Task: estimate the LDA+U+SOC result for an atomically thin sheet of B2O6U (space group C2) (number of layers: 1).
Answer: VBM depth below vacuum 8.3 eV

Q: What does r²SCAN give for the (100) face of ordered CdS0.4Te0.6 (space group Imm2) (8.8 Å thick layer)?
A: The VBM depth below vacuum is 5.8 eV.

Q: What does HISS give for the (100) face of Au2GaLaSi (space group P4/nmm) (10.8 Å thick layer)?
A: The density of states within about 0.2 eV of the Fermi energy is 0.343 states/eV per atom.

Q: What does GGA-PBEsol give for the (11-20) face of MgPd4Sn2Sr (space group R-3m) (9.0 Å thick layer)?
A: The surface energy per unit area is 1.0 J m⁻².

Task: estimate the vdW-DF2 result for the (100) face of AgLaOSe (space group P4/nmm) (10.2 Å thick layer).
Answer: EA 3.6 eV

Q: What does GGA-PBEsol give for Rh4Sn3Sr2Zn (space group C222)?
A: The density of states within about 0.4 eV of the Fermi energy is 0.465 states/eV per atom.

Q: What does r²SCAN give for Ba at a substitutional site (Ba_Nb) in Nb (space group Im-3m) (12.5% Ba substitution)?
A: The cell parameter a is 3.373 angstrom, the average distance from the dopant site to its 8 nearest neighbors is 2.921 angstrom and the ΔV/V (per-atom volumes) is 6.560 %.

Q: What does HISS give for vanadium-site Sr (Sr_V) in D022 Al3V (space group I4/mmm) (1/9 substitution)?
A: The density of states within about 0.4 eV of the Fermi energy is 0.165 states/eV per atom.

Task: estimate the r²SCAN result for ordered Ta0.5Nb0.5Pd2 (space group Cmmm).
Answer: v_t (polycrystal) 2.161 km/s and elastic Debye temperature θ_D 289.1 K

Q: What does BEEF-vdW give for Ag-site Au (Au_Ag) (next to 3 Ga and 6 Sc) in AgGaSc (space group P31m) (1/9 substitution)?
A: The energy of substitution is -1.0 eV.

Task: estimate the PET-OMat-S (machine-learned potential) result for Cu-site Mg (Mg_Cu) (9-fold site) in Cu3KSe2 (space group C2/m) (1/18 substitution).
Answer: energy of substitution -1.2 eV

Task: estimate the MACE-MPA-0 (machine-learned potential) result for a neutral As-site vacancy (V_As) (site 3 of 3) in As4Co3La2Pt (space group P-4m2) (30-atom supercell, referenced to the pure elements).
Answer: E_form 3.1 eV

Q: What does optPBE-vdW give for Ni2Si2Zr (space group I4/mmm)?
A: The density of states within about 0.4 eV of the Fermi energy is 0.607 states/eV per atom.

Q: What does HISS give for the (110) face of Au5Ca4In (space group P4/mmm) (5.0 Å thick layer) (remark: doubtful: it includes the strain energy of another functional's geometry)?
A: The surface energy per unit area is 0.5 J m⁻².

Q: What does GGA-PBEsol give for a neutral Zr-on-Ti antisite (Zr_Ti) in a sheet of ordered Zr0.25Ti0.75Te2 (36-atom host supercell)?
A: The work function Φ is 4.8 eV.

Q: What does HSE give for the (100) face of AlAsB2P2 (space group C2) (5.1 Å thick layer)?
A: The mean nearest-neighbor separation is 2.029 angstrom, the height difference between the highest and lowest nuclei in the film is 3.978 angstrom and the smallest interatomic separation is 1.916 angstrom.

Task: estimate the HSE result for a neutral Sc-site vacancy (V_Sc) in CaCu9Sc2 (space group C2/m) (36-atom host supercell) (remark: doubtful: the k-mesh, or the interpolation on it, may be too coarse).
Answer: density of states within about 0.4 eV of the Fermi energy 0.432 states/eV per atom

Task: estimate the r2SCAN+D3(BJ) result for the (110) surface of Zr3GeO (space group Cmcm) (13.4 Å film).
Answer: density of states within about 0.2 eV of the Fermi energy 0.596 states/eV per atom

Q: What does r²SCAN give for Hf3TaNi2 (space group Fmm2)?
A: The cell parameter a is 5.095 angstrom, the b-axis lattice constant is 9.023 angstrom, the c-axis length is 8.877 angstrom, the mass density is 13.57 g/cm³, the mean nearest-neighbor separation is 2.642 angstrom and the smallest interatomic separation is 2.548 angstrom.

Q: What does HISS give for the (110) face of MgN2Zr (space group I41/amd) (4.7 Å thick layer)?
A: The VBM depth below vacuum is 4.3 eV.

Q: What does r2SCAN+SOC give for Cs2F6Hg (space group Fm-3m) (remark: doubtful: the cells may be in different spin or electronic states, so their differences needn't come from the stated change)?
A: The density of states within about 0.2 eV of the Fermi energy is 1.131 states/eV per atom.

Task: estimate the HISS result for the (101) face of HfSi2Ti2 (space group P4/mbm) (10.5 Å thick layer).
Answer: calculated bandgap 0.0 eV

Q: What does GGA-PBEsol give for AuCu2In4PdSn8 (space group C2/m)?
A: The cell volume per atom is 24 Å³/atom.

Task: estimate the GGA-PBEsol result for Hg-site Au (Au_Hg) in HgK2Se4Sn (space group I-42m) (1/4 substitution).
Answer: energy of substitution 1.4 eV

Task: estimate the GGA-PBEsol result for the (101) face of Al3Ni2Ru (space group P4/mmm) (11.2 Å thick layer).
Answer: work function Φ 4.5 eV

Task: estimate the HSEsol result for Mo substituting for W (site 2 of 3) in TaW3N4 (space group Pmm2) (1 in 12) (remark: doubtful: the cell isn't fully relaxed).
Answer: density of states within about 0.4 eV of the Fermi energy 0.350 states/eV per atom

Task: estimate the r²SCAN result for Ge substituting for Ga (site 1 of 2) in In4Ga2PAs5 (space group Pm) (25% Ge).
Answer: calculated occupied-unoccupied gap 0.000 eV

Q: What does MACE-MPA-0 (machine-learned potential) give for IrLa4Lu2Te2 (space group Amm2)?
A: The heat of formation is -0.8 eV/atom.

Q: What does HSE06+D3 give for O substituting for S (site 1 of 3) in Si2S3Se (space group Cm) (6.67% O)?
A: The calculated largest eigenvalue gap in the neighborhood of the Fermi level is 3.858 eV and the calculated occupied-unoccupied gap is 3.858 eV.

Task: estimate the SOGGA result for EuF3 (space group Pnma).
Answer: largest single-site spin moment (m_max) 5.932 μ_B

Task: estimate the GGA-PBEsol result for ordered SrAl0.5In0.5Bi2 (space group Pmma).
Answer: cell volume per atom 29 Å³/atom

Q: What does PET-OMat-S (machine-learned potential) give for Fe6Ga2B (space group P-62m)?
A: The incompressibility is 136 GPa.